Relaxed structures from a DFT study of interstitial H near the interface of Al2O3 on In-terminated InP(001)

They can include metastable forms and reference structures, such as a clean host or a free molecule. Learned potentials proposed many of the starting structures, and made any amorphous part.

A periodic cell (Al116H5In112O196P96, charge +1), relaxed in HSE06:
525
Lattice="11.8136 11.8136 0 -11.8136 11.8136 0 0.3338 0.4991 31.6408" pbc="T T T"
In -5.379 17.554 0.02
O -3.922 10.837 0.083
O 7.888 10.824 0.104
In 0.499 11.943 0.107
In -11.313 11.962 0.052
In -2.816 3.09 0.211
In 2.737 3.345 0.242
In -0.299 6.312 0.17
In -2.842 14.886 0.159
In 2.749 15.123 0.229
In -0.337 18.128 0.171
In -5.745 11.821 0.414
In 6.086 11.84 0.441
In -8.892 9.074 0.915
In -2.909 9.229 0.925
In 8.929 9.229 0.92
In 2.939 9.106 1.013
P 4.515 4.765 1.566
P 4.516 16.545 1.564
P -1.513 4.682 1.721
P -4.523 7.466 1.734
P -4.416 13.579 1.687
P 7.423 13.585 1.718
P -1.531 16.467 1.702
P 1.533 1.719 1.81
P 7.323 7.491 1.788
P 1.543 13.531 1.826
P 1.36 19.235 1.827
P 1.36 7.43 1.856
P -1.193 10.771 1.88
P 10.648 10.774 1.867
P -7.282 10.604 1.997
P 4.559 10.644 2.056
In -5.922 15.082 3.141
In 0.013 3.2 3.198
In 3.062 6.083 3.23
In -2.865 12.126 3.213
In 8.978 12.115 3.22
In 0.003 15.016 3.188
In 5.903 15.077 3.16
In 3.058 17.892 3.212
In -2.984 6.107 3.255
In -5.852 8.976 3.346
In 0.038 9.114 3.331
In -2.965 17.906 3.269
In 0.052 20.926 3.319
In 5.981 8.993 3.381
In -8.843 12.134 3.357
In 2.976 12.149 3.392
P -4.433 4.646 4.742
P 1.544 4.63 4.692
P -1.467 7.588 4.72
P -4.333 10.563 4.673
P 7.504 10.574 4.696
P -7.286 13.583 4.728
P -1.453 13.592 4.746
P -4.437 16.449 4.738
P 1.541 16.442 4.682
P -1.447 19.399 4.718
P -1.442 1.78 4.756
P -7.396 7.582 4.777
P 4.422 7.591 4.791
P -10.257 10.565 4.789
P 1.548 10.567 4.795
P 4.534 13.596 4.754
In 0.035 0.254 6.196
In -2.93 3.209 6.232
In 3.004 3.187 6.213
In -5.874 6.129 6.231
In 0.064 6.129 6.168
In 5.943 6.125 6.231
In -2.901 9.096 6.202
In 8.93 9.09 6.207
In -5.825 12.039 6.166
In 5.998 12.043 6.179
In 0.023 12.071 6.194
In -2.934 15.019 6.231
In 2.999 15.012 6.22
In 0.073 17.941 6.17
In -8.81 9.101 6.269
In 3.001 9.105 6.275
P 1.527 1.711 7.684
P -1.421 4.679 7.677
P 4.467 4.657 7.702
P -4.39 7.629 7.678
P 1.507 7.607 7.693
P 7.43 7.627 7.678
P -7.306 10.589 7.686
P -1.434 10.576 7.676
P 4.509 10.592 7.688
P 10.391 10.575 7.681
P -4.384 13.51 7.693
P 1.521 13.527 7.679
P 7.435 13.518 7.701
P -1.42 16.49 7.673
P 4.465 16.477 7.706
P 1.513 19.42 7.694
In -2.896 6.161 9.147
In -2.891 17.971 9.147
In 0.046 3.19 9.155
In 2.995 6.139 9.164
In -5.855 9.099 9.17
In 0.031 9.096 9.155
In 5.961 9.099 9.166
In -2.9 12.042 9.167
In 8.918 12.042 9.167
In -8.807 12.05 9.158
In 3.003 12.055 9.154
In -5.859 14.998 9.163
In 0.044 15.004 9.155
In 5.953 15.002 9.165
In 2.996 17.955 9.17
In 0.038 20.907 9.159
P -1.415 1.704 10.642
P -4.373 4.684 10.622
P 1.503 4.684 10.638
P -1.425 7.616 10.648
P 4.49 7.6 10.635
P -4.374 10.565 10.645
P 1.504 10.583 10.623
P 7.44 10.566 10.644
P -7.34 13.531 10.639
P -1.416 13.518 10.641
P 4.47 13.536 10.637
P -4.368 16.492 10.62
P 1.503 16.497 10.638
P -1.422 19.428 10.649
P 4.49 19.413 10.64
P 1.508 22.392 10.628
In -2.887 3.213 12.083
In 2.984 3.205 12.086
In 0.042 6.145 12.146
In 5.987 6.145 12.128
In -2.91 9.077 12.117
In 2.965 9.067 12.055
In 8.905 9.077 12.116
In 0.043 12.042 12.146
In 11.856 12.037 12.145
In -5.832 12.075 12.099
In 5.977 12.077 12.095
In -2.882 15.027 12.088
In 2.983 15.021 12.089
In 0.045 17.957 12.148
In 5.982 17.958 12.135
In 2.966 20.876 12.063
P -7.35 10.542 13.474
P 4.457 10.55 13.471
P 1.5 1.77 13.583
P -1.424 4.646 13.622
P 4.485 4.65 13.568
P -4.327 7.585 13.641
P 1.514 7.643 13.617
P 7.488 7.584 13.639
P -1.467 10.555 13.61
P 10.347 10.552 13.61
P -4.352 13.575 13.562
P 1.5 13.589 13.589
P 7.453 13.58 13.56
P -1.417 16.46 13.626
P 4.479 16.466 13.579
P 1.515 19.452 13.625
In -8.784 12.053 14.908
In 3.026 12.057 14.915
In 3.003 6.114 15.023
In -5.834 9.166 14.966
In 5.974 9.166 14.955
In 2.998 17.927 15.043
In 0.019 3.187 15.149
In -0.045 9.044 15.107
In -2.904 12.102 15.061
In 8.901 12.101 15.051
In -5.87 14.989 15.058
In 5.94 14.991 15.064
In -0.048 20.85 15.111
In -2.87 6.072 15.16
In 0.026 15.008 15.162
In -2.86 17.891 15.163
P 4.593 7.584 16.429
P 1.399 10.749 16.386
P -7.17 13.281 16.44
P 4.597 19.396 16.441
P 1.405 22.554 16.378
P -4.543 10.765 16.468
P 7.26 10.768 16.457
P 4.634 13.291 16.457
P 1.565 4.683 16.563
P -1.413 13.466 16.643
P 10.389 13.462 16.635
P -4.39 16.39 16.626
P 7.416 16.394 16.638
P 1.561 16.506 16.597
P -1.329 7.453 16.718
P -1.323 19.267 16.732
In 2.94 9.1 17.442
In -3.015 9.106 17.538
In 8.795 9.111 17.52
In 2.949 20.919 17.45
In -8.776 14.735 17.641
In 3.037 14.744 17.671
In 6.306 6.431 17.947
In -5.516 6.428 17.972
In -2.992 14.79 18.148
In 8.811 14.781 18.146
In 0.301 0.441 18.162
In 0.308 12.271 18.184
In 0.451 6.149 18.398
O 1.463 7.935 18.365
O 1.489 19.744 18.378
In 6.017 12.149 18.453
In -5.78 12.159 18.454
In 0.468 17.968 18.461
O -4.537 8.099 18.598
O 7.271 8.108 18.581
O 1.492 2.023 18.767
O 1.507 13.843 18.812
O -4.049 13.2 19.139
O 7.727 13.213 19.147
O -7.403 15.116 19.147
O 4.385 15.132 19.205
H -2.25 4.016 19.295
O -9.136 10.11 19.316
O 2.666 10.11 19.308
O 8.611 10.214 19.346
H -2.225 15.85 19.278
O -3.198 10.203 19.368
O 3.372 5.987 19.658
Al 1.284 8.976 19.753
O -6.195 10.245 19.816
O 5.617 10.249 19.805
O -7.51 12.479 19.75
O 4.288 12.481 19.77
O 3.344 17.823 19.777
Al 1.307 20.783 19.767
O 0.682 4.594 19.865
Al -4.7 9.285 19.912
Al 7.117 9.285 19.903
O 0.693 16.411 19.928
O -5.762 17.619 19.949
Al 4.574 4.805 19.987
O -0.416 9.334 20.03
Al 4.543 16.633 20.048
O 6.013 17.64 19.981
O -0.395 21.155 20.012
O -0.305 11.775 20.093
O 11.49 11.789 20.077
Al 1.093 2.913 20.221
Al -1.737 10.638 20.34
Al 10.076 10.638 20.318
Al -7.857 10.833 20.325
Al 3.949 10.825 20.319
Al 1.107 14.734 20.268
O -0.141 6.936 20.637
O -0.099 18.759 20.638
Al -7.463 14.033 20.732
Al 4.322 14.027 20.767
O -0.439 2.464 20.989
Al -3.87 13.214 20.951
Al 7.92 13.213 20.951
O -0.423 14.262 21.015
Al 3.066 6.794 21.129
O 2.225 8.302 21.103
O -5.586 13.974 21.109
O 6.2 13.976 21.144
O 2.238 20.143 21.145
O 2.563 2.928 21.217
Al 0.436 5.487 21.349
O -2.314 12.236 21.339
O 9.478 12.251 21.324
O 2.569 14.768 21.279
Al 3.078 18.641 21.252
O -4.697 8.22 21.381
O 7.126 8.219 21.368
Al 0.43 17.315 21.407
Al 6.173 6.697 21.516
Al -0.895 8.319 21.514
Al -0.878 20.145 21.501
Al -5.658 6.705 21.551
O -2.289 9.531 21.639
O -7.085 15.813 21.573
O 4.725 15.839 21.648
O -2.28 21.344 21.602
O -3.298 14.855 21.682
O 8.491 14.85 21.703
Al -0.471 12.588 21.794
Al 11.33 12.607 21.773
O 3.139 10.624 21.984
O -8.674 10.659 21.988
Al -1.588 3.247 22.119
O 2.086 5.633 22.11
O 4.516 6.904 22.128
O -4.539 11.942 22.137
O 7.256 11.957 22.149
Al -1.576 15.055 22.133
Al -5.144 15.474 22.095
Al 6.666 15.451 22.11
O 2.074 17.475 22.206
O -7.569 12.983 22.334
O 4.536 18.762 22.256
O -0.887 4.87 22.36
O 4.227 12.963 22.357
O -0.909 16.685 22.395
O -10.621 12.727 22.531
O -4.915 17.236 22.526
O 6.958 17.213 22.484
Al 3.036 4.062 22.581
Al 2.115 9.23 22.623
O 1.203 12.705 22.558
Al 3.053 15.928 22.639
O -1.989 19.183 22.63
Al 2.092 21.104 22.64
O -2.042 7.352 22.658
Al -3.418 8.55 22.681
Al 8.43 8.552 22.667
O 0.294 9.008 22.704
O 0.281 20.88 22.692
Al -5.89 12.886 22.79
Al 5.9 12.871 22.82
Al -2.905 11.474 23.011
Al 8.895 11.515 23.004
Al -9.005 12.149 22.985
Al 2.808 12.099 23.002
O -1.006 11.432 23.208
O 10.78 11.486 23.206
O -0.887 2.307 23.446
O -0.866 14.118 23.465
O -5.332 14.488 23.543
Al -1.507 5.995 23.607
O 6.422 14.503 23.603
Al -1.602 17.812 23.632
O 1.57 3.721 23.756
O 2.853 8.085 23.78
O 8.49 9.967 23.846
O 1.627 15.528 23.825
O 2.773 19.984 23.848
Al 0.984 2.037 23.945
O 4.109 4.747 23.854
Al 3.782 6.552 23.939
O -3.38 9.922 23.873
O 4.151 16.677 23.944
O -4.416 7.633 24.006
Al -0.081 10.196 23.985
Al 1 13.842 23.965
O -4.253 19.495 24.012
Al -0.125 22.052 23.97
Al -4.337 5.886 24.11
Al 3.704 18.467 24.147
O 1.746 10.305 24.227
O -3.013 12.895 24.15
O 8.756 12.929 24.157
Al -4.585 17.792 24.218
O 1.692 22.237 24.207
O -2.781 5.084 24.396
O -2.911 16.975 24.433
O -9.067 13.08 24.522
O -0.098 6.362 24.592
H -6.057 7.669 24.58
O 6.086 12.233 24.587
O -5.688 12.265 24.563
O 2.745 12.989 24.557
O -0.147 18.151 24.598
Al 7.257 13.534 24.815
Al -4.506 13.562 24.758
Al 1.166 5.087 24.868
O 5.246 6.798 24.89
Al 1.137 16.917 24.902
Al 10.245 13.43 25.081
Al -1.57 13.455 25.114
O 5.019 19.161 25.137
Al 2.362 8.947 25.246
Al -3.783 8.921 25.325
Al 8.127 8.941 25.28
Al 5.094 16.178 25.326
O 6.786 16.658 25.33
Al 2.31 20.946 25.271
O 0.21 1.403 25.401
O 2.592 5.935 25.391
O -0.868 9.548 25.419
O 0.214 13.239 25.426
Al -6.832 16.482 25.405
O -5.071 16.588 25.42
O 2.541 17.813 25.45
O -0.881 21.382 25.409
O 6.314 9.543 25.567
O -2.469 7.543 25.691
O -5.529 9.62 25.686
O -2.415 19.387 25.753
Al -3.282 4.096 25.909
Al -0.494 7.765 25.859
Al -3.344 15.944 25.914
Al -0.51 19.57 25.85
O -1.636 3.283 25.986
Al -8.177 13.297 26.043
O -1.64 15.138 26.001
Al 5.359 8.148 26.054
Al 6.042 11.215 26.053
Al -5.76 11.325 26.051
Al 3.654 13.125 26.07
O 4.65 14.649 26.095
O -7.271 14.867 26.141
O -4.02 14.304 26.218
O 7.752 14.333 26.25
O 1.17 20.134 26.337
O 1.2 8.316 26.377
O 3.686 8.734 26.365
O 0.99 4.298 26.454
O -8.29 9.165 26.501
O -2.124 12.279 26.503
O 9.686 12.268 26.472
O 1.024 16.112 26.485
Al -6.575 8.522 26.674
O -7.249 11.947 26.734
O 4.524 11.74 26.754
O -3.24 9.687 26.89
O 8.538 9.716 26.884
Al -1.586 10.519 26.885
Al 10.219 10.512 26.891
O 4.554 17.034 26.901
Al 0.71 0.976 26.998
Al 0.719 12.784 27.009
Al 2.577 5.111 27.149
O 4.458 5.384 27.055
O -0.783 6.585 27.196
Al -2.557 6.664 27.221
O -5.1 7.404 27.22
O 0.209 11.171 27.248
Al 2.631 16.928 27.155
O -0.737 18.361 27.204
Al -2.503 18.457 27.246
Al -0.431 3.587 27.251
O 6.508 7.486 27.276
O 2.365 13.237 27.315
O -9.47 13.293 27.293
Al -0.418 15.409 27.257
O 0.207 22.991 27.254
O -3.155 5.032 27.426
O -4.902 12.097 27.441
O 6.896 12.092 27.38
O -3.197 16.867 27.448
Al -3.418 13.124 27.596
Al 8.403 13.065 27.57
Al 2.459 19.981 27.683
Al 2.559 8.1 27.759
Al 4.821 15.383 27.848
Al -7.046 15.513 27.902
O -0.303 2.001 28.048
O 1.88 6.446 28.106
O -0.298 13.811 28.056
Al 5.668 18.024 28.092
O 1.934 18.282 28.142
O 4.251 19.366 28.136
Al -4.151 8.807 28.217
Al 7.612 8.86 28.246
Al 5.508 6.365 28.306
O 3.103 15.614 28.336
O 3.023 3.825 28.371
O -5.877 9.481 28.356
O -1.058 21.261 28.434
Al 0.224 6.159 28.547
O -1.059 9.466 28.456
Al 5.358 12.101 28.542
Al -6.475 12.26 28.511
O 6.223 16.338 28.536
O 4.109 7.581 28.576
O 6.048 9.736 28.625
O 4.863 13.835 28.613
Al 0.263 17.957 28.565
O -2.963 7.452 28.693
O -6.966 13.954 28.664
O 8.705 14.461 28.724
O -5.694 16.483 28.665
O -3.004 19.29 28.653
O -0.175 4.453 28.815
Al 0.373 10.38 28.789
O -3.333 14.508 28.757
O -0.144 16.253 28.829
Al 0.326 22.227 28.814
O 1.957 9.533 28.867
Al 3.052 13.719 28.946
Al -8.798 13.782 28.927
Al 7.941 16.009 28.896
Al -3.973 16.096 28.923
O 1.902 21.341 28.87
O 9.171 12.091 29.016
O -2.614 12.158 29.057
O 3.656 11.93 29.346
O -8.16 11.966 29.288
Al -1.152 13.046 29.438
Al 10.554 13.118 29.408
Al -6.725 8.427 29.473
Al 5.143 8.597 29.579
Al -1.817 8.398 29.687
O -3.478 9.539 29.72
Al -1.844 20.214 29.677
O -0.347 7.133 29.82
O 8.421 9.524 29.761
O -0.369 18.923 29.813
O -5.867 6.943 29.864
Al -8.82 10.516 29.902
O -0.027 11.725 29.919
O -0.102 23.584 29.915
O 6.089 7.138 29.954
Al 2.979 10.503 29.989
Al -3.787 11.226 29.975
Al 8.014 11.191 29.993
O -5.436 11.936 29.996
O 6.433 12.037 30.029
O 1.703 2.179 30.14
O 1.726 13.981 30.135
Al 0.537 3.521 30.182
Al 0.554 15.315 30.191
O -3.72 4.785 30.605
O -7.716 9.286 30.579
O -3.723 16.664 30.634
O -0.946 2.539 30.734
O 4.145 9.396 30.733
O -0.928 14.321 30.729
H 4.262 14.856 30.838
H -7.572 14.887 30.854
O 1.253 4.763 31.208
O 1.279 16.555 31.206
O -1.479 8.466 31.425
O -9.691 10.864 31.379
O -1.464 20.266 31.424
O 2.089 10.839 31.456
In -5.079 6.162 31.61
